r2SCAN+rVV10 on rescaled rev-vdW-DF2 geometries predicts that substitutional Br on a top-layer Si site of the Si/Ti-terminated C54 TiSi2(131) surface (a < b < c setting, Br relaxes off-site) (remark: the same calculation in rev-vdW-DF2 missed its lab check on pure metals) has an incorporation energy of Br in place of Si (Br supplied by gaseous HBr minus ½ H2, displaced atom going to crystalline Si) of -1.88 eV and an energy of the impurity at this site relative to the same kind of site 4.6 Å deep (negative means more stable here) of -3.76 eV.
rev-vdW-DF2 predicts that a single Sc-for-Ni substitution 4.3 Å under the terminating Al plane of NiAl(100) (remark: this method missed its lab check on pure metals; the clean slab may be magnetic) has a formation energy of substitutional Sc on the Ni site, referenced to solid Sc and ferromagnetic solid Ni of 2.08 eV.
RPBE on rescaled rev-vdW-DF2 geometries gives H-for-Ti substitution at one site 0.2 Å below the TiN(100) surface (side-of-vacancy site for H, vacancy formation energy included) (remark: the same calculation in rev-vdW-DF2 missed its lab check on pure metals) a replacement energy of Ti by H, with ½ H2(g) as the H source and solid Ti as the Ti reservoir of 3.12 eV.
BEEF-vdW on rescaled rev-vdW-DF2 geometries predicts that Br_Mo in MoSi2(10-11) (hexagonal, Si termination, site depth 1.7 Å) (Br shifts off the site during geometry optimization) (remark: the same calculation in rev-vdW-DF2 missed its lab check on pure metals; a host atom moved far off its site; metastable, as a structure with a displaced host atom lies lower) has an incorporation energy of Br in place of Mo (Br supplied by gaseous HBr minus ½ H2, displaced atom going to crystalline Mo) of 1.83 eV.
rev-vdW-DF2 predicts that a single Zr-for-Si substitution 5.1 Å under the mixed Si–Ti termination of Ti5Si3(0001) (remark: this method missed its lab check on pure metals) has a reaction energy ΔE for host + Zr(s) → Zr-substituted host + Si(s) of 3.82 eV.